Calculated properties

At the r2SCAN level, Ru (P63/mmc) (shear plane (0001), shear direction [2-1-10], remaining stresses zero) (remark: past the first instability in r2SCAN) shows a deformation energy (21% strain in shear) of 250.7 meV per atom.